Simulation summary

freestanding HfO2 membrane with (-111) faces and 6 cation layers, derived from the monoclinic P21/c polymorph, bare, doped with 1 Al for Hf and 1 interstitial H per 44 Å² cell, dopants in the middle layers
functional: PBEsol on r2SCAN+rVV10 geometries
remark: not checked against measurements
solution energy (taking up corundum and H2O and giving off monoclinic HfO2): 1.049 eV per Al
magnitude of the change on doping in the vacuum-level step: 0.24 eV